DFT results

A C atom (in C16H41HfN4; bonded to 3 H and C; C-C 1.52 Å) of reacted Hf(NEt2)4 (turned into C16H41HfN4 (with H from the slab, on O)) on am-SiO2 with a surface OH concentration of 4.1 per nm² (surface concentration Γ = 0.34 nm⁻²) was studied in r2SCAN+rVV10 (remark: one small patch, and a learned potential made the glass; the surface is metastable, as it has a lower form; other products may be lower), where its carbon–hydrogen bond length equals 1.09 Å and its height along the surface normal, measured from the adsorbate-free slab's topmost heavy atom equals -2.2 Å.